Calculated properties

Q: What does PET-OMat-S (machine-learned potential) give for Au3Zn [Pm-3m]?
A: The shear modulus (VRH average) is 17.17 GPa, the isotropic Young's modulus in the Voigt–Reuss–Hill (VRH) scheme is 49.25 GPa, the second-order elastic constant C11 is 137.1 GPa, the second-order elastic constant C12 is 119.7 GPa, the second-order elastic constant C44 is 26.91 GPa and the Poisson's ratio from the Hill-averaged bulk and shear moduli is 0.435.

Task: estimate the r²SCAN result for the cadmium manganese telluride Cd3MnTe4 [Pmm2] ((001) in-plane biaxial strain of +1.5%).
Answer: magnetization M 0.00 Bohr magnetons per atom

Task: estimate the LDA result for wurtzite aluminum antimonide [P6_3mc] ((0001) in-plane biaxial strain of +1.5%).
Answer: calculated minimum direct energy gap 0.694 eV
In the lab, unstrained AlSb (phase not stated) shows a smallest direct gap of 2.3 eV (0 K, at zone centre).

Q: What does PET-OMat-S (machine-learned potential) give for ordered ZnSe0.5Te0.5 [P3m1]?
A: The second-order elastic constant C44 is 19.17 GPa, the Poisson's ratio from the Hill-averaged bulk and shear moduli is 0.291, the aggregate compressional wave velocity V_P is 3.825 km s⁻¹, the transverse elastic wave velocity in the polycrystal is 2.077 km s⁻¹ and the elastic Debye temperature θ_D is 231.1 K.

Q: What does Stillinger-Weber (force field) give for ordered Cd0.5Zn0.5Se0.5Te0.5 [P3m1]?
A: The cell volume per atom is 28.0 Å³/atom.

Task: estimate the GGA-PBE result for lutetium monosulfide [P6_3mc].
Answer: electronic density of states near the Fermi level (within about 0.2 eV) 1.495 states/eV per atom and mean Fermi velocity ⟨v_F⟩ 1.985 10⁵ m/s

Q: What does HSE06@PBE give for a sheet of BiSbSe4Sn?
A: The calculated minimum direct energy gap is 1.022 eV.

Task: estimate the PBE+D3(BJ) result for HfSTe [P3m1] (-1% uniaxial strain along [11-20]).
Answer: cell volume per atom 25.0 Å³/atom

Task: estimate the GGA-PBEsol result for the silver tin carbide Ag2Sn2C3 [R3m].
Answer: ΔH_f 1.17 eV per atom

Q: What does LDA give for the platinum palladium nickel silicide PtPd2NiSi4 [Pm] ((001) in-plane biaxial strain of +2%, no out-of-plane cell relaxation)?
A: The average nearest-neighbor distance ⟨d_NN⟩ is 2.373 Å, the minimum first-shell distance around Pd is 2.414 Å and the longest Pd bond length in the first coordination shell is 2.878 Å.

Task: estimate the GGA-PBEsol result for the niobium molybdenum oxide NbMoO5 [I4mm] (P = 5 GPa).
Answer: electronic density of states near the Fermi level (within about 0.2 eV) 0.268 states/eV per atom

Task: estimate the PBE+U result for CaCrTaO5 [C2/c].
Answer: cell parameter a 6.764 Å, b-axis length 9.515 Å, cell parameter along the c axis 7.483 Å and conventional unit cell angle β 114.1 degrees